| compound | symmetry | system | functional | hydrolysis energy (forming H<sub>2</sub>Se) [eV per H₂O] |
|---|---|---|---|---|
| Pd<sub>4</sub>Ba<sub>2</sub>Sb<sub>2</sub>Se | No. 164 | anion: Se | DFT (r2SCAN) | 0.12 |